First-principles data

Compound & Space group & Case & Theory & Remark & Result \\
\hline
Be3HgS3Se & R3m, rhombohedral & - & DFT (LDA) & - & average volume per atom 16.8 Å³ per atom \\
AuNb7 & P4/mmm, tetragonal & - & rev-vdW-DF2 & doubtful: the average over energy may be far from the value at the Fermi level itself, and can even change the other way & density of electronic states g(E) within roughly 0.2 eV on either side of the Fermi level 0.911 states/eV per atom \\
Ag3Al5 & P-6m2, hexagonal & - & DFT (r2SCAN) & - & phonon-induced electrical resistivity parallel to the basal plane at 300 K 9.818 μΩ-cm; c-axis electron-phonon resistivity at 300 K 13.58 μΩ-cm; total EPC strength λ 0.432; electron mean free path at 300 K 11.66 nm \\
CSi2Ta2Y & P4/mmm, tetragonal & on the lattice of YMo2Si2C & DFT (r2SCAN) & - & mean distance to the closest neighbouring atom 2.241 Å; average of the 2 shortest interatomic distances from the Ta site 2.101 Å \\
MgB2Se4 & I4/m & - & PET-OMat-S+D3(BJ) (machine-learned potential) & - & average volume per atom 19.5 Å³ per atom \\
As4Au2Ba3Zn2 & P-3m1, trigonal & -1.5% uniaxial strain along [1-100] & DFT (PBEsol) & - & softest optical mode frequency at q = 0 (negative if unstable) 31.53 cm-1 \\
CaHgO2 & P63/mmc, hexagonal & - & rVV10 & - & electron band mass 0.54 m0 \\
GePbTe4 & I422, tetragonal & - & hybrid DFT (HSE06) & - & average volume per atom 30.7 Å³ per atom \\
ZnScInSSe3 & P1 & - & hybrid DFT (HSE06) & - & theoretical density 4.282 g/cc; mean distance to the closest neighbouring atom 2.447 Å; unit-cell edge length a 5.751 Å; b lattice parameter 5.819 Å; c 7.013 Å; mean In–neighbor distance (4 nearest neighbors) 2.564 Å \\
Mg4Te3Se & Pmm2 & - & optB88-vdW & - & average volume per atom 32.3 Å³ per atom \\
LaCl & C2/m & - & rVV10 & - & density of electronic states g(E) within roughly 0.4 eV on either side of the Fermi level 1.160 states/eV per atom; maximum zone-centre phonon frequency ω_max of the modelled cell 227.0 cm-1 \\
Zr2FeIn & P4/mmm & - & mBEEF & doubtful: it relaxed to a cell whose proportions differ from the given one's by over 8% & average volume per atom 19.3 Å³ per atom \\
AsBGaN & P-6m2, hexagonal & at 0.5 GPa & HSE06+D3(BJ) & - & calculated Eg 0.34 eV \\
Mg2Na2PSb & P4mm, tetragonal & - & DFT (PBEsol) & - & softest optical mode frequency at q = 0 (negative if unstable) 71.28 cm-1 \\
Co3Mo2Ti3V3W & Imm2, orthorhombic & - & vdW-DF2 & - & enthalpy of formation -0.18 eV per atom \\
Bi2CuGa3Se2 & P-4m2, tetragonal & - & DFT (PBEsol) & - & softest optical mode frequency at q = 0 (negative if unstable) 24.34 cm-1 \\